DFT results

a calculation of the electrons' pair interaction (RPA screening on LDA's bands, with Morel-Anderson retardation) predicts that V3Cr3Ge2 in R32 has a Coulomb pseudopotential μ* for a phonon energy of 25 meV of 0.08.
r2SCAN meta-GGA predicts that scheelite-type NaTcO4 in I41/a has a total magnetic moment per atom of 0.00 μB/atom.
r2SCAN meta-GGA predicts that HfNi6Si4 in R-3m has a ρ_calc of 8.26 g/cm3, a decomposition energy ΔE_d (compound minus competing phases) of 98 meV/atom, a cohesive energy of 5.36 eV per atom and an electronic density of states at the Fermi level N(E_F) of 0.70 per eV per atom.
r²SCAN+rVV10 with independent particles and G0W0's gap, at 589 nm predicts that Re3Se4Br in P21/c (gap: G0W0, wavelength: 589, thickness: 500) has an index of refraction at λ = 589 nm (if hν is below the direct bandgap) of 3.41 and a birefringence Δn at 589 nm for a photon energy below the direct gap of 0.284.
r2SCAN meta-GGA gives NdAuGa3(112) in I4mm a non-dissociative H2 adsorption energy with the r2SCAN functional of -0.20 eV.
r2SCAN meta-GGA gives D022 NbAl3 in I4/mmm a formation energy of -0.48 eV per atom.
r2SCAN meta-GGA gives Ti3MoRe2(021) in Cmmm a surface energy σ of 2.58 J/m².
HSE06 hybrid DFT predicts that Zn3Ni36VO40 in P-1 (remark: the magnetic order is undecided) has a maximum local magnetic moment of 2.24 μB, a saturation magnetic polarisation J_s of 0.08 T and a lowest energy among non-FM spin configurations, referenced to FM of -88 meV per magnetic atom.
r2SCAN meta-GGA gives Hf2NbB6 in P6/mmm a ρ_calc of 9.84 g/cm3, a decomposition energy ΔE_d (compound minus competing phases) of 5 meV/atom, a cohesive energy of 7.22 eV per atom and an electronic density of states at the Fermi level N(E_F) of 0.20 per eV per atom.
r2SCAN meta-GGA predicts that KNaMg2Si4O10F2 in C2 has a total magnetic moment per atom of 0.00 μB/atom.
r2SCAN meta-GGA predicts that Bi3Nb12ReO36 in P1 has a formation energy of -2.56 eV per atom.
r2SCAN meta-GGA predicts that Ho2Ta3Ge4 in P21/c has a bulk modulus B of 148 GPa.
r2SCAN meta-GGA predicts that NiCu4Al5(11-1) in C2/m (spin polarisation off) has a workfunction of 4.34 eV.
r²SCAN+rVV10 gives delafossite CuAlO2 in R-3m a modulus of rigidity (G) of 89 GPa and an elastic modulus of 231 GPa.
r²SCAN+U gives Ba16Sc7ZrMo8O48 in I4/mmm a modulus of rigidity (G) of 91 GPa and an elastic modulus of 229 GPa.
r2SCAN meta-GGA gives Zn2InGaO5 in P63/mmc an ε_elec from r2SCAN of 4.05.